Simulation summary

PBEsol on HSE06 geometries gives Ga_{P} in zinc-blende InP (charge 0, spin 1, about C3v symmetry, nucleus: In with 4 P at 2.56 Å, 6.46 Å from the atom with the most spin, mean of 6 alike) (remark: the ground state is unsure; the isotropic part lacks core polarization) an isotropic hyperfine coupling constant a_iso for ¹¹⁵In of 22.0 MHz and a b(¹¹⁵In) (A∥ = a + 2b) of 3.81 MHz.